Within r2SCAN+rVV10 with HSE06 band edges, a film of tetragonal PbTiO3(100) on cubic GaAs(100), fit 2 is found to have a valence band offset ΔE_v (positive if lower in the substrate) of -1.75 eV and a conduction band offset ΔE_c (positive if lower in the substrate) of -0.201 eV.
a film of orthorhombic Au2O3(010) on rhombohedral InF3(01-12) was studied in r2SCAN+rVV10 with HSE06 band edges, where its valence band offset ΔE_v (positive if lower in the substrate) equals 3.46 eV and its conduction band offset ΔE_c (positive if lower in the substrate) equals -0.482 eV.
Within r2SCAN+rVV10 with HSE06 band edges, P63/mmc InGaO3(0001) on R-3 CaPtF6(01-12) is found to have a valence band offset ΔE_v (positive if lower in the substrate) of 2.03 eV and a conduction band offset ΔE_c (positive if lower in the substrate) of 0.677 eV.
Within r2SCAN+rVV10 with HSE06 band edges, I-42m Cu2HgSiTe4(110) on I41/amd CaCrO4(101) is found to have a valence band offset ΔE_v (positive if lower in the substrate) of 2.99 eV and a conduction band offset ΔE_c (positive if lower in the substrate) of 0.127 eV.